Computed values

PBEsol with the dimer method gives the Al recoil in GaSb under +1.3% strain an energy barrier for return of 0.376 eV.
r2SCAN+rVV10 predicts that LaIrGe3 (I4mm) has a heat of formation of -0.79 eV per atom.
r²SCAN gives Ba4Al5 (P63/mmc) a volume per atom of 32.2 Å^3/atom.
r²SCAN gives Ba2PdAu (Fm-3m) a volume per atom of 30.2 Å^3/atom.
r²SCAN predicts that a (001)-oriented LaReSi surface (P4/nmm) has a WF of 2.23 eV.
r2SCAN+rVV10 predicts that YHSe (P-6m2) has a heat of formation of -1.69 eV per atom.
r2SCAN+rVV10 predicts that Pt3O4 (platinum(II,IV) oxide) (Pm-3n) has a density ρ of 12.42 g/cm³, an energy above the lowest-energy combination of other phases of -18 meV atom⁻¹, a cohesive energy of the solid of 4.85 eV per atom and an electronic density of states at the Fermi level N(EF) of 0.60 per eV per atom. In experiments on Pt3O4 (cubic), the density is 12.3 g/cm³.
VASP (PBEsol with hybrid band edges) predicts that silver-doped ZnSe with a dopant concentration of 10^20.7 cm⁻³, annealed at 500 °C after growth at 1000 °C, an anion share of 1 and a hydrogen partial pressure of 10^−1 bar has a log10 of the hole concentration in cm⁻³ of 14.09, an acceptor energy level of 0.355 eV and a supersaturation of the dopant of 0.269 eV.
r²SCAN gives PuNi3-type YIr3 a net magnetization of 0.00 μB/atom.
r²SCAN gives Mn3InC (Pm-3m) a density ρ of 7.10 g/cm³, an energy above the lowest-energy combination of other phases of -43 meV atom⁻¹, a cohesive energy of the solid of 4.05 eV per atom and an electronic density of states at the Fermi level N(EF) of 0.47 per eV per atom.
r²SCAN gives Mg2Zr5C4N2 (R-3m) a volume per atom of 13.5 Å^3/atom.
r2SCAN+rVV10 predicts that the (130) surface of Ta4N5 (I4/m) has a surface energy σ of 1.88 J/m².
HSE06+D3 gives YBi2O4I (P4/mmm) a theoretical energy band gap of 2.36 eV.
Our DFT code (PBEsol) gives GaN: GaN with 2 Mg added, and 2 Ga and 1 N removed, in charge state −1, structure cb88f5 an energy change from the start of -0.59 eV.
r²SCAN predicts that L12 PaIr3 has a net magnetization of 0.00 μB/atom.
r²SCAN gives Cs2PdCd6 (P-3m1) a volume per atom of 36.1 Å^3/atom.